CrISe (space group P4_2/mmc) (transition: Curie) was studied in PBE linear response, mean field, where its mean-field Curie temperature from linear-response theory equals 367 K.